Relaxed structures from a DFT study of interstitial Be at the As core of the 90° Shockley partial in BAs (F-43m)

They can include metastable forms and reference structures, such as a clean host or a free molecule. Learned potentials proposed many of the starting structures, and made any amorphous part.

The defect in the dipole's cell (As288B288Be, charge +2), relaxed in r2SCAN:
577
Lattice="16.5858 -16.6472 0.0114 18.557 16.6472 -0.0169 0 0 13.5337" pbc="T T T"
As 17.332 -14.206 0.022
B 19.244 -13.498 0.022
As 13.293 -11.439 0.015
As 19.156 -11.427 0.015
B 15.245 -10.738 0.017
B 21.072 -10.708 0.01
As 9.286 -8.674 0.016
As 15.206 -8.656 0.013
As 21.041 -8.655 0.008
B 17.165 -7.97 0.012
As 17.178 -5.894 0.012
As 22.988 -5.925 0.002
B 24.933 -5.271 0.019
B 7.258 -5.17 0.009
B 13.266 -5.176 0.008
B 19.143 -5.213 0.009
As 24.972 -3.223 0.022
As 7.19 -3.078 0.002
As 13.339 -3.089 0.009
As 19.214 -3.139 0.008
B 21.191 -2.482 0.007
B 3.216 -2.43 0.023
B 15.355 -2.417 0.008
As 15.565 -0.342 0.024
B 0.988 0.354 0.032
B 17.554 0.356 -0.001
As 17.769 2.428 0.004
As 30.009 2.379 0.014
As 6.492 2.485 0.005
As 12.059 2.553 0.023
B 25.869 3.028 0.037
B 31.948 3.131 0.009
B 13.995 3.18 0.008
As 25.858 5.143 0.013
As 14.071 5.229 0.009
As 19.877 5.21 0.001
B 16.013 5.906 0.005
B 21.865 5.874 0.002
B 27.852 5.851 0.004
As 10.251 7.975 -0.008
As 16.049 7.966 0.006
As 21.905 7.965 0.007
B 12.189 8.636 0.014
B 17.989 8.662 0.002
B 23.875 8.654 0.009
As 12.183 10.675 0.03
As 17.975 10.733 0.001
As 23.859 10.753 0.003
B 14.104 11.373 -0.004
B 19.913 11.432 0.001
As 19.839 13.509 0
B 15.944 14.179 -0.007
B 26.908 -2.585 0.106
As 2.991 -0.34 0.064
B 6.743 0.392 0.077
B 11.604 0.57 0.296
As 27.227 -0.591 0.394
B 9.951 0.563 0.992
As 29.504 -0.555 1.548
As 9.326 2.538 1.525
B 10.283 -5.125 1.649
As 10.303 -3.007 1.589
B 7.364 5.963 1.642
As 14.415 -14.213 1.71
B 16.34 -13.501 1.713
As 16.242 -11.429 1.708
As 22.041 -11.401 1.692
B 12.267 -10.778 1.707
B 18.177 -10.734 1.706
As 12.241 -8.668 1.699
As 18.139 -8.663 1.703
As 23.933 -8.655 1.678
B 8.294 -7.964 1.709
B 14.217 -7.969 1.706
B 20.081 -7.97 1.701
B 25.875 -8.008 1.695
As 25.876 -5.981 1.705
As 14.23 -5.875 1.706
As 20.093 -5.907 1.7
As 8.291 -5.837 1.696
B 16.215 -5.198 1.705
B 22.045 -5.236 1.697
As 22.111 -3.171 1.698
As 4.244 -3.103 1.717
As 16.287 -3.117 1.709
B 29.705 -2.581 1.696
B 24.062 -2.529 1.713
B 6.2 -2.366 1.729
B 12.387 -2.354 1.683
B 18.283 -2.436 1.701
As 24.308 -0.454 1.667
As 18.45 -0.36 1.693
B 20.463 0.336 1.676
B 33.235 0.348 1.684
B 14.691 0.367 1.726
Be 22.418 1.023 1.685
As 14.89 2.442 1.703
As 3.642 2.452 1.707
As 20.642 2.47 1.694
B 28.899 2.993 1.703
B 16.852 3.133 1.702
B 22.799 3.077 1.695
B 5.519 3.191 1.687
B 11.175 3.305 1.684
As 28.839 5.127 1.695
As 16.955 5.203 1.698
As 22.853 5.18 1.695
As 11.201 5.308 1.692
B 24.867 5.83 1.716
B 13.138 5.936 1.698
B 18.917 5.896 1.697
As 13.157 7.971 1.705
As 18.961 7.973 1.696
As 24.877 7.957 1.702
B 15.086 8.658 1.698
B 20.921 8.663 1.696
As 15.073 10.712 1.697
As 20.909 10.747 1.694
B 16.993 11.419 1.692
B 22.864 11.456 1.695
As 16.922 13.486 1.686
B 18.831 14.199 1.69
As 18.621 16.29 1.697
B 27.805 -5.323 1.754
As 27.805 -3.296 1.795
As 12.725 -0.284 1.768
B 3.965 0.374 1.768
As 26.771 2.322 1.776
As 6.034 -0.268 1.867
B 26.238 0.297 1.938
As 9.845 -0.239 3.027
B 8.349 3.275 3.248
B 9.405 -2.3 3.29
As 32.286 -0.385 3.342
B 23.309 0.306 3.341
B 30.242 0.313 3.318
As 8.33 5.296 3.313
As 17.336 -14.205 3.404
B 19.246 -13.493 3.406
As 13.289 -11.447 3.397
As 19.154 -11.428 3.398
B 15.243 -10.743 3.398
B 21.074 -10.725 3.391
As 9.284 -8.677 3.399
As 15.206 -8.662 3.396
As 21.039 -8.67 3.39
B 11.255 -7.951 3.386
B 17.164 -7.973 3.394
B 22.97 -7.988 3.377
As 22.974 -5.95 3.388
As 17.179 -5.898 3.394
As 11.258 -5.833 3.369
B 24.915 -5.326 3.391
B 13.255 -5.16 3.398
B 19.141 -5.214 3.392
B 7.31 -5.11 3.398
As 24.934 -3.309 3.402
As 30.644 -3.21 3.408
As 13.307 -3.065 3.407
As 19.211 -3.142 3.393
As 7.297 -2.973 3.392
B 21.182 -2.481 3.385
B 3.198 -2.434 3.4
B 15.339 -2.409 3.406
As 21.316 -0.406 3.413
As 2.973 -0.342 3.415
As 15.545 -0.336 3.44
B 0.997 0.356 3.391
B 11.788 0.396 3.443
B 17.558 0.357 3.417
As 17.773 2.429 3.399
As 23.75 2.393 3.449
As 29.979 2.387 3.379
As 12.022 2.481 3.372
As 6.469 2.554 3.393
B 13.97 3.144 3.392
B 19.759 3.135 3.428
B 31.937 3.12 3.378
As 25.853 5.139 3.437
As 14.058 5.21 3.389
As 19.882 5.212 3.393
B 27.852 5.845 3.396
B 16.005 5.894 3.39
B 21.873 5.876 3.392
B 10.249 5.967 3.377
As 10.251 7.99 3.388
As 16.043 7.957 3.388
As 21.914 7.975 3.384
B 12.193 8.637 3.401
B 17.985 8.657 3.388
B 23.89 8.673 3.39
As 12.19 10.668 3.421
As 17.971 10.728 3.384
As 23.887 10.786 3.384
B 14.102 11.383 3.395
B 19.908 11.427 3.384
As 19.83 13.502 3.38
B 15.941 14.18 3.376
B 26.831 -2.598 3.504
B 25.865 3.024 3.479
B 6.924 0.56 3.693
As 26.537 -0.595 3.805
B 8.569 0.555 4.402
As 24.239 -0.566 4.935
As 9.187 2.52 4.926
As 10.291 -3.006 5.04
B 33.223 0.347 5.048
B 7.371 5.951 5.03
As 14.4 -14.217 5.09
B 16.332 -13.507 5.094
As 16.236 -11.434 5.092
As 22.039 -11.392 5.091
B 12.288 -10.747 5.089
B 18.173 -10.738 5.09
As 12.256 -8.652 5.079
As 18.134 -8.668 5.088
As 23.937 -8.657 5.066
B 8.292 -7.965 5.091
B 14.225 -7.96 5.086
B 20.075 -7.977 5.082
B 25.872 -7.99 5.087
As 25.875 -5.961 5.097
As 14.238 -5.874 5.084
As 20.085 -5.918 5.085
As 8.291 -5.843 5.086
B 27.809 -5.308 5.123
B 16.22 -5.196 5.086
B 22.03 -5.25 5.077
B 10.277 -5.125 5.066
As 22.081 -3.201 5.085
As 4.224 -3.122 5.084
As 16.3 -3.12 5.088
B 24.019 -2.579 5.069
B 29.664 -2.507 5.087
B 6.159 -2.37 5.082
B 18.289 -2.43 5.087
B 12.338 -2.348 5.121
As 18.48 -0.355 5.098
As 29.487 -0.413 5.056
B 3.846 0.37 5.12
B 14.574 0.373 5.147
B 20.457 0.361 5.097
As 14.875 2.441 5.093
As 20.724 2.424 5.097
As 3.639 2.458 5.088
B 16.846 3.128 5.091
B 22.736 3.106 5.101
B 28.967 3.092 5.097
B 5.523 3.211 5.09
B 11.125 3.176 5.059
As 11.173 5.235 5.063
As 16.954 5.201 5.084
As 22.848 5.19 5.088
As 28.886 5.179 5.085
B 13.117 5.901 5.082
B 18.916 5.895 5.087
B 24.849 5.86 5.103
As 13.145 7.95 5.088
As 18.96 7.969 5.08
As 24.874 7.969 5.087
B 15.081 8.639 5.08
B 20.92 8.655 5.079
As 15.073 10.693 5.078
As 20.906 10.739 5.074
B 16.991 11.417 5.075
B 22.857 11.443 5.075
As 16.925 13.489 5.071
B 18.838 14.199 5.072
As 18.634 16.291 5.06
As 27.802 -3.277 5.16
As 5.799 -0.288 5.173
As 12.494 -0.26 5.241
As 27.001 2.35 5.173
B 27.535 0.309 5.327
As 8.675 -0.268 6.405
B 9.136 -2.329 6.665
As 21.424 -0.382 6.74
As 32.36 -0.376 6.749
B 23.468 0.312 6.701
B 30.416 0.308 6.718
B 8.346 3.254 6.66
As 8.321 5.281 6.717
As 17.332 -14.206 6.789
B 19.244 -13.497 6.789
As 13.292 -11.44 6.783
As 19.156 -11.426 6.783
B 15.244 -10.738 6.785
B 21.072 -10.707 6.777
As 9.285 -8.675 6.784
As 15.206 -8.656 6.78
As 21.042 -8.654 6.775
B 11.259 -7.962 6.768
B 17.164 -7.968 6.78
B 22.978 -7.968 6.76
As 11.272 -5.855 6.751
As 17.179 -5.893 6.78
As 22.988 -5.921 6.771
B 24.931 -5.261 6.784
B 7.258 -5.17 6.777
B 13.266 -5.176 6.775
B 19.143 -5.207 6.776
As 24.967 -3.208 6.796
As 30.645 -3.225 6.762
As 7.191 -3.078 6.769
As 13.34 -3.089 6.776
As 19.22 -3.134 6.779
B 21.191 -2.451 6.77
B 3.216 -2.43 6.79
B 15.354 -2.416 6.777
As 2.991 -0.34 6.831
As 15.568 -0.341 6.791
B 0.988 0.354 6.799
B 6.743 0.392 6.844
B 17.551 0.355 6.777
As 17.783 2.426 6.779
As 23.755 2.375 6.752
As 30.006 2.378 6.784
As 6.492 2.486 6.772
As 12.059 2.553 6.791
B 25.828 3.021 6.803
B 19.771 3.126 6.782
B 31.946 3.13 6.777
B 13.995 3.18 6.778
As 25.852 5.138 6.784
As 14.071 5.229 6.776
As 19.883 5.2 6.776
B 27.845 5.849 6.772
B 10.247 5.945 6.752
B 16.013 5.907 6.774
B 21.867 5.879 6.779
As 10.25 7.975 6.76
As 16.049 7.966 6.773
As 21.905 7.965 6.773
B 12.188 8.637 6.781
B 17.989 8.663 6.771
B 23.875 8.656 6.778
As 12.183 10.675 6.798
As 17.975 10.733 6.768
As 23.86 10.753 6.77
B 14.104 11.374 6.763
B 19.913 11.432 6.767
As 19.839 13.508 6.767
B 15.943 14.179 6.76
B 26.907 -2.582 6.873
B 11.604 0.57 7.064
As 27.218 -0.589 7.173
B 9.951 0.563 7.759
As 29.497 -0.555 8.314
As 9.325 2.539 8.292
As 23.932 -8.652 8.445
B 10.283 -5.124 8.416
As 10.304 -3.006 8.356
B 12.387 -2.354 8.449
As 24.24 -0.41 8.447
B 20.473 0.347 8.437
B 7.363 5.965 8.409
As 14.414 -14.213 8.477
B 16.34 -13.501 8.48
As 16.241 -11.429 8.475
As 22.041 -11.4 8.459
B 12.263 -10.78 8.474
B 18.177 -10.733 8.473
As 12.24 -8.669 8.466
As 18.139 -8.662 8.47
B 8.293 -7.961 8.476
B 14.216 -7.969 8.473
B 20.081 -7.966 8.468
B 25.873 -8.004 8.462
As 25.873 -5.975 8.471
As 14.23 -5.875 8.473
As 20.095 -5.903 8.467
As 8.292 -5.836 8.463
B 27.804 -5.321 8.52
B 16.214 -5.196 8.472
B 22.044 -5.222 8.463
As 22.112 -3.156 8.465
As 4.245 -3.103 8.484
As 16.291 -3.116 8.475
B 29.703 -2.581 8.463
B 24.062 -2.491 8.48
B 6.2 -2.366 8.496
B 18.281 -2.428 8.468
As 18.474 -0.355 8.46
As 12.726 -0.284 8.535
B 33.234 0.348 8.45
B 3.965 0.374 8.535
B 14.692 0.367 8.493
As 26.744 2.316 8.541
As 14.893 2.442 8.47
As 20.738 2.414 8.458
As 3.642 2.453 8.473
B 28.88 2.988 8.47
B 16.854 3.131 8.469
B 22.772 3.083 8.46
B 5.519 3.192 8.454
B 11.175 3.306 8.451
As 28.833 5.124 8.462
As 16.958 5.201 8.465
As 22.858 5.172 8.463
As 11.201 5.308 8.459
B 24.86 5.837 8.483
B 13.137 5.936 8.465
B 18.919 5.896 8.464
As 13.156 7.972 8.472
As 18.962 7.972 8.463
As 24.879 7.958 8.469
B 15.086 8.658 8.464
B 20.921 8.664 8.463
As 15.072 10.712 8.464
As 20.91 10.747 8.461
B 16.992 11.42 8.459
B 22.864 11.456 8.462
As 16.921 13.486 8.453
B 18.831 14.199 8.457
As 18.62 16.29 8.464
As 27.803 -3.295 8.561
As 6.034 -0.268 8.634
B 26.197 0.287 8.696
As 9.845 -0.238 9.794
B 8.349 3.275 10.014
B 22.97 -7.985 10.144
As 11.258 -5.833 10.135
B 9.406 -2.299 10.057
As 21.35 -0.374 10.132
As 32.285 -0.384 10.109
B 23.299 0.309 10.109
B 30.242 0.313 10.082
As 29.974 2.386 10.142
As 12.022 2.481 10.138
B 19.779 3.124 10.146
B 31.933 3.12 10.144
As 8.33 5.296 10.079
B 10.248 5.968 10.143
As 19.83 13.502 10.147
B 15.941 14.181 10.143
As 17.336 -14.205 10.171
B 19.246 -13.493 10.173
As 13.287 -11.447 10.163
As 19.155 -11.428 10.165
B 15.242 -10.743 10.164
B 21.074 -10.724 10.158
As 9.283 -8.679 10.164
As 15.206 -8.662 10.162
As 21.039 -8.668 10.156
B 11.254 -7.952 10.153
B 17.164 -7.972 10.161
As 17.18 -5.896 10.16
As 22.973 -5.945 10.152
B 24.914 -5.317 10.158
B 13.254 -5.16 10.165
B 19.142 -5.207 10.158
B 7.31 -5.109 10.164
As 24.93 -3.298 10.162
As 30.643 -3.209 10.174
As 13.308 -3.065 10.174
As 19.219 -3.136 10.155
As 7.298 -2.973 10.159
B 3.198 -2.434 10.167
B 15.339 -2.408 10.171
B 21.182 -2.448 10.152
As 2.973 -0.342 10.182
As 15.548 -0.335 10.206
B 0.996 0.356 10.158
B 11.789 0.396 10.209
B 17.557 0.356 10.173
As 17.789 2.427 10.158
As 23.718 2.365 10.174
As 6.469 2.554 10.16
B 25.818 3.014 10.242
B 13.97 3.144 10.157
As 25.847 5.132 10.198
As 14.058 5.21 10.155
As 19.889 5.202 10.151
B 27.844 5.842 10.162
B 16.005 5.894 10.154
B 21.874 5.882 10.15
As 10.25 7.992 10.154
As 16.043 7.958 10.154
As 21.914 7.975 10.152
B 12.192 8.637 10.168
B 17.985 8.657 10.153
B 23.89 8.674 10.156
As 12.189 10.669 10.187
As 17.971 10.728 10.151
As 23.887 10.787 10.15
B 14.101 11.384 10.162
B 19.908 11.427 10.151
B 26.83 -2.594 10.271
B 6.924 0.56 10.46
As 26.538 -0.592 10.56
B 8.569 0.555 11.169
As 24.233 -0.57 11.684
As 9.187 2.52 11.693
As 12.256 -8.652 11.845
As 23.937 -8.657 11.831
B 20.075 -7.977 11.849
As 14.238 -5.874 11.85
As 20.085 -5.918 11.849
B 22.029 -5.249 11.845
B 10.277 -5.125 11.833
As 22.081 -3.2 11.839
As 10.291 -3.006 11.807
B 24.021 -2.579 11.843
B 6.159 -2.37 11.849
B 18.29 -2.429 11.847
As 29.489 -0.412 11.821
B 33.223 0.347 11.813
B 20.456 0.362 11.819
As 20.724 2.424 11.838
B 16.847 3.128 11.842
B 22.736 3.105 11.834
B 11.125 3.176 11.825
As 11.173 5.235 11.829
As 16.954 5.201 11.846
As 22.848 5.189 11.846
As 28.886 5.178 11.848
B 13.117 5.901 11.847
B 18.917 5.894 11.839
B 7.371 5.951 11.796
As 18.96 7.969 11.843
B 15.081 8.639 11.846
B 20.92 8.655 11.844
As 15.073 10.693 11.844
As 20.905 10.739 11.842
B 16.991 11.417 11.842
B 22.857 11.443 11.841
As 16.925 13.489 11.837
B 18.838 14.199 11.839
As 18.634 16.291 11.827
As 14.399 -14.217 11.855
B 16.332 -13.507 11.861
As 16.236 -11.434 11.858
As 22.039 -11.392 11.857
B 12.288 -10.747 11.855
B 18.173 -10.738 11.857
As 18.134 -8.668 11.854
B 8.292 -7.966 11.857
B 14.225 -7.96 11.852
B 25.872 -7.99 11.854
As 25.875 -5.961 11.861
As 8.291 -5.843 11.852
B 27.809 -5.307 11.89
B 16.22 -5.196 11.851
As 27.802 -3.276 11.924
As 4.224 -3.122 11.851
As 16.301 -3.12 11.852
B 29.664 -2.506 11.854
B 12.338 -2.348 11.887
As 18.482 -0.355 11.854
As 5.799 -0.288 11.939
B 3.846 0.37 11.887
B 14.575 0.373 11.911
As 27 2.349 11.922
As 14.875 2.441 11.857
As 3.639 2.458 11.855
B 28.966 3.092 11.861
B 5.523 3.211 11.857
B 24.849 5.859 11.864
As 13.145 7.95 11.854
As 24.874 7.968 11.852
As 12.494 -0.26 12.008
B 27.536 0.31 12.083
As 8.675 -0.268 13.172
B 9.136 -2.329 13.431
B 8.346 3.254 13.427
B 11.261 -7.962 13.535
B 22.978 -7.972 13.526
As 11.272 -5.854 13.517
As 30.646 -3.225 13.528
As 21.401 -0.411 13.459
As 32.362 -0.377 13.516
B 23.494 0.301 13.461
B 30.419 0.308 13.484
As 23.787 2.394 13.476
B 19.753 3.136 13.5
As 8.322 5.28 13.483
B 10.248 5.945 13.518
